DFT results

Task: estimate the RPBE ΔSCF on r²SCAN+rVV10 geometries result for a surface Rh atom (bonded to 9 Rh, and to O of the adsorbate; 0.1 Å above the adsorbate-free surface's top heavy atom) beside reacted MoOCl4 (split into Cl2MoO (on Rh) and 2 × Cl (on Rh)) on bare (111)-oriented rhodium surface (at a coverage of 1.01/nm²) (remark: its lab check passed, but had no case like this; other products may be lower).
Answer: Rh 3d5/2 BE (vs. EF, one-point calibration to experiment) 307.09 eV and rhodium 3d5/2 core-electron binding energy shift (ΔCEBE) from the same level in the substrate -0.13 eV